First-principles data

ZrSnN2 (space group R3m)
functional: r2SCANh
magnetic moment: 0.00 μB per atom

MgIr2S4 (space group Fd-3m)
functional: r2SCAN meta-GGA
r2SCAN electronic dielectric constant: 9.14

MgGa2GeN4 (space group I-42m), temperature: 300
functional: r2SCAN+rVV10
r2SCAN Boltzmann-transport lattice thermal conductivity κ_l along the best-conducting direction at 300 K: 95.01 W m-1 K-1
average lattice thermal conductivity κ_L at 300 K without isotope scattering (Boltzmann transport equation, r2SCAN): 102.81 W m-1 K-1
Γ_4ph/Γ_total of heat-carrying phonons at 300 K (r2SCAN, BTE): 2.3 %
phonon mean free path at 50% cumulative lattice thermal conductivity at 300 K (BTE, r2SCAN): 329.6 nm
lattice thermal conductivity κ_a at 300 K from r2SCAN BTE calculations: 93.62 W m-1 K-1
r2SCAN lattice thermal conductivity κ_L in the b direction at 300 K from the phonon Boltzmann equation: 93.62 W m-1 K-1

ZnIn2GeP4 (space group I-42m), carriers: electrons
functional: PBEsol, with the gap widened to HSE06's
ε_∞ (scissor-corrected to the HSE06 gap): 9.8
total (electronic + ionic) dielectric constant with the gap shifted to that of HSE06: 12.4

KBa3O2 (space group Pmmn)
functional: r2SCAN meta-GGA
magnetic moment: 0.00 μB per atom

Cs3InAs2 (space group Pbca), temperature: 300
functional: r2SCAN+rVV10
lattice thermal conductivity along the c axis at 300 K (BTE, r2SCAN): 0.24 W m-1 K-1

Ir3Sn2Ge (space group P-62m)
functional: r2SCAN meta-GGA
formation enthalpy: -0.25 eV atom⁻¹

MnO (space group I-4m2)
functional: HSE06 hybrid DFT
calculated lowest direct bandgap: 1.93 eV